## free-standing (001) slab of monoclinic (P21/c) Hf0.5Zr0.5O2 with 6 cation layers, Hf and Zr in alternate planes, 2×1 cell, bare, doped with 1 Mg for Hf and 1 O vacancy per 53 Å² cell, dopants in the outermost cation layer at the face with the lower vacuum level before doping
r2SCAN+rVV10 results
remark: not checked against measurements
mean effective coordination number of Mg: 3.9
mean bond length of Mg: 2.037 Å
mean Bader charge of Mg: 1.69 e
shortest distance from Mg to O vacancy: 3.12 Å
mean change in the bond vectors far from the dopants: 0.01 Å